Task: estimate the GGA-PBEsol result for the (11-20) surface of NaInS2 (R-3m) (5.7 Å film).
Answer: electron affinity 3.49 eV

Q: What does PBE0@PBE give for an ultrathin sheet of indium monoselenide?
A: The electron affinity is 3.66 eV.

Q: What does HSEsol give for an ultrathin sheet of Mo3Te2Se4?
A: The electron affinity is 3.60 eV.

Task: estimate the LDA result for the (010) surface of Ga3AlAs4 (Cm) (4.0 Å film).
Answer: electron affinity 4.00 eV